compound  symmetry  system  functional  remark  result
bare α-Al2O3(0001)  -  surface Al atom (bonded to 5 O; 1.5 Å below the adsorbate-free surface's top heavy atom) beside intact adsorbed MoF6, coverage 0.73 per nm²  PBEsol ΔSCF on r2SCAN+rVV10 geometries  its lab check passed, but had no case like this; partly dissociated, with a bond stretched by over 18%; its calibration, in a metal, may not carry over; at best metastable, as a reacted form is lower; a bond of the surface opens  core-level Al 2p3/2 binding energy (from the vacuum level of the adsorbate-free surface, calibrated to one measured line) 78.71 eV
elementary step HCOOH* → HCO* + OH* on Mo(110) at an O precoverage of 10.7 nm⁻²  -  1.12 nm² surface supercell  harmonic transition-state theory on optB88-vdW//rev-vdW-DF2  the same calculation in rev-vdW-DF2 missed its lab check on clean surfaces' barriers; the layer rearranges into a lower form than its reference; the layer has a lower arrangement that the search missed; the barrier may be far too high, as the path may not begin at the reactant's lowest pose; counts from the reactant's rearranged layer; the top may be too high, as its layer is in a higher form than the reactant's  log10 of the forward rate constant in s⁻¹ (200 °C) 3.7; log10 of the forward rate constant in s⁻¹ (300 °C) 5.2; log10 of the forward rate constant in s⁻¹ (400 °C) 6.3
the reaction CH3CH(CH3)NC(CH3)(O)NCH(CH3)CH3* → CH3CH(CH3)NC(CH3)O* + CH3CH(CH3)N* on Cu(111)  -  -  harmonic transition-state theory on RPBE//rev-vdW-DF2  -  log10 of the forward rate constant in s⁻¹ (200 °C) 10.4; log10 of the forward rate constant in s⁻¹ (300 °C) 10.8; log10 of the forward rate constant in s⁻¹ (400 °C) 11.2; log10 of the backward rate constant in s⁻¹ (300 °C, per site at unit coverages) -11.1
cyclo[C(CH2CH3)(O)CHCHCHCH]_ad + O_ad → cyclo[C(CH2CH3)(O)CCHCHCH]_ad + OH_ad on the (10-15) surface of Ru  -  -  rev-vdW-DF2  this method missed its lab check  activation barrier from the separately adsorbed reactants 1.53 eV
a 3-atom Ir cluster on hydroxylated monoclinic HfO2(-111), with 2.3 terminal OH and 2.3 bridging OH per nm²  -  lowest form found, including any reaction with the surface  r2SCAN+rVV10  may include a change of the surface itself; it reacts with the surface, and a lower structure may well be missing  shortest Ir-Ir distance within the cluster 2.42 Å; shortest distance to a surface O atom 1.86 Å; net Bader charge on the cluster -0.27 e; net Hirshfeld spin moment on the cluster 2.5 μB; adhesion energy against the free cluster frozen in this shape (positive if bound) 6.29 eV
α-cristobalite SiO2(101) with 4.9 Si-CH3 per nm²  -  etch step (*O)3Si(CH3) + HCl(g) → (*O)3SiCl + CH4(g) (HCl replacing CH3), 1.63 nm² supercell  transition-state theory on rev-vdW-DF2//r2SCAN+rVV10  r2SCAN+rVV10 missed its lab check on barriers  log10 of the rate of crossing the barrier in s⁻¹ (from the gas at 1 Torr, per free site, 25 °C) -25.6; log10 of the rate of crossing the barrier in s⁻¹ (from the gas at 1 Torr, per free site, 250 °C) -13.5; log10 of the rate of crossing the barrier in s⁻¹ (from the gas at 1 Torr, per free site, 600 °C) -6.9; log10 of the rate constant of crossing the barrier in s⁻¹ (from the adsorbed state, 25 °C) -20.8; log10 of the rate constant of crossing the barrier in s⁻¹ (from the adsorbed state, 250 °C) -6.7; log10 of the rate constant of crossing the barrier in s⁻¹ (from the adsorbed state, 600 °C) 0.8
amorphous InGaZnO4 quenched at 3 K/ps  -  Zn atom (bonded to 4 O; 3.65 Å from the defect) at an O vacancy holding one H (charge -1; as H on metal; the missing O was bonded to 2 Ga and 1 Zn; nearest metals Zn at 1.4 Å, Ga at 1.4 Å, Ga at 2.0 Å, Zn at 3.4 Å and Zn at 3.7 Å)  r2SCAN  not checked against measurements; a learned potential made the glass; it may ionize in a larger cell; metals trap two of the electrons, and in HSE06 such forms are almost never as stable as charge +1; without the cell's charged background, about 0.2 eV higher per unit of positive charge; with the core hole its sign may differ  initial-state Zn 1s binding-energy shift (relative to its element's mean in the defect-free film) 0.16 eV; initial-state Zn 1s binding-energy shift (relative to the same atom without the defect) 0.17 eV
(111)-oriented silicon in which every top surface atom carries one H atom  -  etch step (*Si)GeH2(OH) → *Si(OH) + GeH2(g) (GeH2 leaving), 1.15 nm² supercell  rev-vdW-DF2//r2SCAN+rVV10  r2SCAN+rVV10 missed its lab check on desorption  reaction energy (to the separated products) 1.48 eV
bare tungsten(110)  -  (3-aminopropyl)triethoxysilane adsorbed, 1.13 nm² surface unit cell  transition-state theory on rev-vdW-DF2//r2SCAN+rVV10  this method missed its lab check on desorption  Arrhenius activation energy of molecular desorption (250 °C) 2.43 eV; log10 of the rate constant of molecular desorption in s⁻¹ (150 °C) -7.8; log10 of the rate constant of molecular desorption in s⁻¹ (250 °C) -2.2; log10 of the rate constant of molecular desorption in s⁻¹ (350 °C) 1.5; log10 of the rate constant of molecular desorption in s⁻¹ (450 °C) 4.2
In-Zn-O in the amorphous phase (In:Zn at. ratio 1:3)  -  O atom (bonded to 1 In and 3 Zn at 1.96 to 2.10 Å), quenched structure 3, no defects  r2SCAN  such values missed their lab check; a learned potential made the glass  quadrupole coupling C_Q of ¹⁷O 1.53 MHz; field-gradient asymmetry η 0.34
reaction Si(OH)2F-OSiH3 + HF + CH3COOH (aq, Si-O cleavage, SiO2 cluster model)  -  microsolvated by 3 additional H2O, c(preassociated etchant) = 1 mol/L, associative path  ωB97M-V/C-PCM//B3LYP-D4  this method missed its lab check  Gibbs energy of the product complex relative to the separated reactants (25 °C) 24.7 kJ/mol
the reaction SiClI3* → SiI3* + Cl* on Si-terminated PtSi(011) (axes b < a < c)  -  -  rev-vdW-DF2  this method missed its lab check; the path may rise further; it probably has a faster way to split; only an estimate, as no saddle converged  energy of the transition state relative to the gas-phase reactant -0.68 eV
gaseous Co(CH2CHCH2)(SiH3)2(CO)2  -  -  ωB97X-D3(BJ)  -  dipole moment 2.97 D
gaseous InCl3(OMe2)  -  name: trichloro(dimethyl ether)indium  binary-encounter-Bethe (BEB) theory on Hartree-Fock orbitals with an ωB97M-V threshold  not checked against measurements  electron-impact ionization rate coefficient (Maxwellian electrons, kT = 2 eV) 3.2e-16 m³/s; electron-impact ionization rate coefficient (Maxwellian electrons, kT = 3 eV) 3.1e-15 m³/s; electron-impact ionization rate coefficient (Maxwellian electrons, kT = 5 eV) 2.3e-14 m³/s; electron-impact ionization rate coefficient (Maxwellian electrons, kT = 10 eV) 1.3e-13 m³/s
clean RuAl(110)  -  etch step CHF3(g) → CHF2 (on 2 Ru) + F (on 1 Al and 1 Ru) (CHF3 breaking its C-F bond), surface unit cell of 1.00 nm²  rev-vdW-DF2//r2SCAN+rVV10  not checked against measurements; a lower path may exist; its electronic state is in doubt; r2SCAN+rVV10's magnetism here may be an artefact  activation barrier (from the adsorbed state) 1.23 eV; transition-state energy (relative to the separated reactants) 1.05 eV; reverse barrier 2.06 eV; overall barrier (largest rise from any state to a later one) 1.23 eV
Hf0.5Zr0.5O2 + 12.5 at.% Ti (cation basis), orthorhombic Pbca, antipolar  -  cell and ions relaxed to zero stress, single Hf14Zr14Ti4O64 SQS cell  r2SCAN  not checked against measurements  energy relative to the polar Pca21 phase -4.7 meV per formula unit
gallium silicate model compound Si(OH)3-OGa(OH)2(H2O) undergoing Si–O cleavage by OH⁻ in aqueous medium  -  extra explicit waters: 3, etchant: 1 M, mechanism: associative  ωB97M-V/C-PCM//B3LYP-D4  this method missed its lab check; the metal has fewer neighbors than in many solids, so may react far more easily than its film; the metal may hold too few waters; forms with a further bridge, which can be much lower, were left out  Gibbs energy barrier at 25 °C (largest rise from the reactants or any minimum reached first) 108.5 kJ/mol; log10 of the Eyring rate per bond in s⁻¹ (25 °C, 1 mol/L of etchant) -6.2
gaseous SFBr  -  name: bromofluorosulfur  B2GP-PLYP-D3(BJ)//ωB97X-D3(BJ)  not checked against measurements  vertical ionization energy 9.56 eV; vertical electron affinity 0.26 eV; adiabatic electron affinity 1.98 eV; anion vertical detachment energy 3.61 eV
an isolated pair of neutral O and Zr atoms  -  lowest electronic state found, relative to the separate atoms  scalar-relativistic LDA  not checked against measurements  interaction energy (0.45 Å apart) 891.2 eV; interaction energy (0.5 Å apart) 662.4 eV; interaction energy (0.6 Å apart) 378.8 eV; interaction energy (0.7 Å apart) 214.4 eV; interaction energy (0.8 Å apart) 118.9 eV; interaction energy (0.9 Å apart) 64.74 eV
nickel monoaluminide (NiAl)  #221  Ga_Al center  optB86b-vdW on r2SCAN geometries  not checked against measurements  solution energy (against bulk Ga and bulk Al) 0.58 eV
Si–H oxidation in SiH2(SiH3)–H (Si model cluster) by HO2⁻(aq)  -  microsolvated by 3 additional H2O, c(etchant) = 1 mol/L, oxidation in multiple steps  r2SCAN-D4/SMD//B3LYP-D4  this method missed its lab check  Gibbs energy barrier at 25 °C (largest rise from the reactants or any minimum reached first) 38.5 kJ/mol; log10 of the Eyring rate per bond in s⁻¹ (25 °C, 1 mol/L of etchant) 6.0
gas-phase reaction Ta(NEt)Br3 → Ta(NEt)Br2 + Br  -  -  a collision-limit estimate on PBE0-D3(BJ)  not checked against measurements  log10 of an upper bound on the high-pressure rate constant in s⁻¹ (200 °C) -27.3; log10 of an upper bound on the high-pressure rate constant in s⁻¹ (300 °C) -19.5; log10 of an upper bound on the high-pressure rate constant in s⁻¹ (400 °C) -14.0
diamond(100)-(2×1), with one H on each dimer atom  -  surface C atom (bonded to 4 C; 1.8 Å below the surface's top heavy atom; one of 8 alike)  r2SCAN+rVV10  -  shortest bond length C-C 1.52 Å; longest bond length C-C 1.54 Å
slab model of the tetragonal Hf0.5Zr0.5O2 (101) surface (P42/nmc, free-standing, 5 cation layers)  -  indexing basis (a, b, c) = (3.6, 3.6, 5.2) Å, interleaved Hf and Zr planes, ε_∥ = +3% (biaxial), both faces bare  r2SCAN+rVV10  not checked against measurements; it may have no barrier to the lower form; only metastable  effective coordination number in cation layer 1 (counted from the polarization's positive face) 5.5; effective coordination number in cation layer 2 (counted from the polarization's positive face) 6.4; effective coordination number in cation layer 3 (counted from the polarization's positive face) 6.2; effective coordination number in cation layer 4 (counted from the polarization's positive face) 6.4; effective coordination number in cation layer 5 (counted from the polarization's positive face) 5.4